Calculated properties

Within optB88-vdW//r2SCAN+rVV10, the reaction MoCl5 → MoCl4* + Cl* at a full inhibitor layer of butanethiol (bound by BuSH + OH* → C4H9S* + H2O; 5.7 per nm²) on wurtzite CoO(0001) with 5.7 bridging OH per nm² (a model of cobalt's native oxide) (1.40 nm² cell) (remark: not checked against measurements; a surface atom is drawn up, over an unknown barrier; other bonds change too; this method nearly closes the oxide's gap) is found to have a reaction energy from the separated reactants to the adsorbed products of -0.49 eV. Within optB88-vdW//rev-vdW-DF2, the surface reaction AlH(N(CH3)3)(ads) → AlH(ads) + N(CH3)3(ads) on W(110) (remark: the same calculation in rev-vdW-DF2 missed its lab check) is found to have an energy barrier for the surface reaction from the adsorbed initial state of 1.11 eV.